{"compound": "Ga₂O₃ in the amorphous state", "system": "Ga atom (bonded to 5 O; 3.27 Å from the defect) at interstitial H (charge -1; as H on metal; nearest metals Ga at 1.5 Å, Ga at 2.4 Å, Ga at 3.1 Å, Ga at 3.2 Å and Ga at 3.3 Å)", "method": "HSE06 on r2SCAN geometries", "remark": "such values missed their lab check; a learned potential made the glass; usually not the lowest form at this charge", "C_Q(⁷¹Ga) [MHz]": 8.0}
{"compound": "free-standing (010) slab of antipolar orthorhombic (Pbca) HfO₂ with 6 cation layers", "system": "2 O removed from each face of the 50 Å² slab cell with 2 F added for each one, indexed using cell edges of 10.0, 5.2 and 5.0 Å", "method": "r2SCAN+rVV10", "remark": "not checked against measurements", "interlayer spacing between cation layers 1 and 2 (numbered from the surface, averaged over both faces) [angstrom]": 2.580, "interlayer spacing between cation layers 2 and 3 (numbered from the surface, averaged over both faces) [angstrom]": 2.616, "interlayer spacing between cation layers 3 and 4 (numbered from the surface, averaged over both faces) [angstrom]": 2.603}